Formula  System  Theory  Remark  Surface stress f along the 4.75 Å cell axis (f > 0 for tension) [N/m]  Surface stress ⊥ 4.75 Å cell edge (+ tensile, − compressive) [N/m]  Magnitude of the surface shear stress along the 4.75 Å cell edge [N/m]
free-standing α-Al<sub>2</sub>O<sub>3</sub>(10-10) thin film (corundum, R-3c, 12 cation layers)  Miller indices referred to a 4.8 × 4.8 × 13.0 Å cell, NH substituted for O, 3 per 62 Å² surface cell on each side  r²SCAN+rVV10  not checked against measurements  3.13  2.64  0.27